Calculated properties

tetragonal LaPdZnGe2 (space group I-4m2) was studied in HSE06 (remark: without LO-TO splitting), where its ω_max(Γ) equals 233 1/cm. Within r²SCAN, orthorhombic Lu3TaO7 (space group C2221) is found to have a volume of 12.8 A^3/atom. Zn4S2SeTe (space group P-4m2) was studied in PBEsol, where its elastic tensor component C33 equals 89.12 GPa, its elastic tensor component C44 equals 39.00 GPa, its polycrystalline Poisson's ratio ν (Hill average) equals 0.306, its v_L (polycrystal) equals 4.589 km s⁻¹, its transverse sound velocity v_t of the polycrystalline aggregate equals 2.425 km s⁻¹ and its Θ_D (elastic) equals 288.0 K. orthorhombic La2AlSi (space group Amm2) was studied in MS0, where its calculated VBM–CBM gap equals 0.00 eV. Within optB88-vdW, trigonal Sn3GeS2Se6 (space group P3m1) (+2.4% uniaxial strain along [1-100], other dimensions held) (remark: doubtful: the gap is so narrow that the bands may be crossed or inverted) is found to have a calculated E_g (direct) of 0.437 eV. Within r²SCAN, orthorhombic CuGeNO (space group Pmmn) (remark: doubtful) is found to have a hole eff. mass (directional harmonic avg.) of 3.026 mₑ. Within GFN1-xTB (tight binding), rhombohedral GaAl3As3Sb (space group R3m) (remark: without LO-TO splitting) is found to have an ω_max(Γ) of 345 1/cm. tetragonal ScTi3Ag4 (space group I4mm) (on the lattice of Zr3ScAg4) was studied in r²SCAN, where its nearest-neighbor distance averaged over all atoms equals 2.921 angstrom and its average distance from the Ti site to its 14 nearest neighbors equals 3.160 angstrom.